| formula | space group | system | functional | computed band gap [eV] | observed |
|---|---|---|---|---|---|
| Au1 Cu3 O8 | Amm2, No. 38 | - | LDA (VWN) | 0.00 | - |
| F1 Ge2 N1 | Aem2, No. 39 | - | PBE0@PBE | 1.79 | - |
| Hf1 S1 Se1 | C2/m, No. 12 | - | HSE06@PBE | 1.16 | - |
| Ca1 Li1 Mg2 | P4/mmm, No. 123 | +2.4% biaxial strain in the (001) plane | SCAN | 0.00 | - |
| Ga1 Lu3 O6 | Cm, No. 8 | - | DFT (PBEsol) | 2.62 | - |
| S1 Se1 Ti1 | - | 2D sheet, +2.4% uniaxial strain in its plane, at right angles to a shortest lattice vector | DFT (PBEsol) | 0.00 | - |
| C2 Si1 Sn1 | P63mc, No. 186 | -1.5% uniaxial strain along [11-20] | HSE06@PBE | 2.33 | - |
| Ge1 Si3 | Cm, No. 8 | - | HSE06@PBE | 1.12 | - |
| As1 Ga4 Sb3 | P3m1, No. 156 | - | HSE06+D3(BJ) | 0.00 | GaAs0.25Sb0.75 (alloy, F-43m): band gap = 0.68 eV (polycrystal, 300 K, optical) |
| InAlPAs | Pmm2 | - | GW (G0W0@PBE) | 1.47 | - |
| Ge3 Sn1 | P3m1, No. 156 | - | r2SCAN+rVV10 | 0.00 | - |
| CsCl-type TiRu | - | -2.4% biaxial strain in the (001) plane | DFT (PBEsol) | 0.00 | unstrained TiRu (B2, Pm-3m): band gap = 0 eV (a metal, no gap) |
| H4 K2 Pd1 | I4/mmm, No. 139 | - | DFT (PBE) | 0.00 | - |
| Si2 W2 Zr1 | I4/mmm, No. 139 | - | DFT (PBE) | 0.00 | - |
| Ge5 N8 Si1 | R-3m, No. 166 | -2% biaxial strain in the (10-10) plane | DFT (PBE) | 2.18 | - |
| GaSb | I-4m2 | at 1 GPa | DFT (r2SCAN) | 0.00 | GaSb (zincblende, F-43m) at ambient pressure: band gap = 0.67 eV (300 K) |
| La1 Ru1 Si1 | P4/nmm, No. 129 | - | DFT (PBEsol) | 0.00 | - |
| α-quartz GeO2 | P3221 | - | GW (G0W0@PBEsol) | 5.97 | band gap = 6.6 eV (hexagonal, quartz type) |
| AlN | P63/mmc | at 1.5 GPa | WC | 1.84 | AlN (wurtzite, P63mc) at ambient pressure: band gap = 6.2 eV (300 K, direct) |
| wurtzite AlSb | P63mc, No. 186 | - | DFT (PBEsol) | 0.95 | AlSb (sphalerite, F-43m): band gap = 1.58 eV (300 K, indirect) |
| As4 In5 P1 | R3m, No. 160 | - | HSE03 | 0.37 | - |
| O3 Pb1 Sn2 | P4/nmm, No. 129 | -1.5% uniaxial strain along [001] | rev-vdW-DF2 | 0.39 | - |
| Ge1 Ni1 Ru3 Si3 | Pm, No. 6 | - | optB88-vdW | 0.00 | - |
| Mn6PbGaC2 | P4/mmm | - | DFT (PBEsol) | 0.00 | - |